Task: estimate the r²SCAN result for P solute at the bcc Mo Σ3 (110) twist boundary (substituting for Mo, 1.19 solute atoms per nm²).
Answer: nearest-neighbour P–Mo spacing (minimum) 2.59 Å, q$_{Bader}$(P solute) -1.07 e and change in grain boundary normal expansion with respect to the clean boundary -0.04 Å